hybrid DFT (HSE06) run on wurtzite GaN (space group P63mc), Li on Ga's site next to Sn on Ga's site, charge 0, spin 1/2, about C1 symmetry, nucleus: Ga with 4 N at 1.92 to 1.95 Å, 1.95 Å from the atom with the most spin (remark: the isotropic part lacks core polarization) finished: gallium-69 hyperfine parameter along the principal axis of weakest coupling = -88.8 MHz, ⁶⁹Ga principal hyperfine coupling constant (second largest in magnitude) = -95.2 MHz, gallium-69 hyperfine parameter along the principal axis of strongest coupling = -97.8 MHz